Simulation summary

Task: estimate the PBE result for CsCu3HfSe4 (P-43m) (on the lattice of RbCu3HfSe4).
Answer: calculated E_g 1.0 eV

Task: estimate the mBJ result for Pb2SnTiO6 (P4/mmm).
Answer: calculated E_g 2.4 eV